When Zr2TiNi4Si4 (Imm2) is calculated with DFT (PBEsol), the energy of mixing from Ti3Ni4Si4 and Zr3Ni4Si4 in the Immm structure is -4.833 meV/atom.